DFT results

formula & space group & method & remark & calculated band gap [eV] & measured \\
\hline
KLaMn2O6 & Fm-3m & r²SCAN+U & - & 0.84 & - \\
silicon monoselenide & Cmc2₁ & DFT-HSE06 & - & 1.02 & - \\
Ruddlesden-Popper SrLa₂Al₂O₇ & - & DFT-HSE06 & - & 4.38 & - \\
YNb₃O₆ & P-62m & DFT-HSE06 & - & 1.94 & - \\
Na3LiPd2C8 & Pm & DFT-HSE06 & - & 2.50 & - \\
Tl₄BaS₇ & Pmn2₁ & DFT-HSE06 & - & 1.61 & - \\
calcium zirconate & R-3 & DFT-HSE06 & - & 6.53 & - \\
vanadium(II) fluoride & Pa-3 & DFT-HSE06 & - & 3.97 & - \\
ErMn2H6 & F-43m & DFT-HSE06 & 4f levels left out & 2.79 & - \\
CuAu-ordered InAlAs2 & P-4m2 & DFT-HSE06 & - & 1.46 & - \\
w-BN & P63mc & DD-RSH-CAM & - & 7.37 & BN (hexagonal, P63/mmc): band gap 6.5 eV (approximate) \\
BaZnP₂Se₆ & P312 & DFT-HSE06 & - & 2.68 & - \\
germanium dibromide & P2₁/m & DFT-HSE06 & - & 1.76 & - \\
Ti₇B₁₀N₂ & R-3m & DFT-r2SCAN & - & 0.00 & - \\
Ba2SrIr2O9 & P63/mmc & DFT-HSE06 & - & 2.21 & - \\
NbNi₄Zn & F-43m & DFT-r2SCAN & - & 0.00 & - \\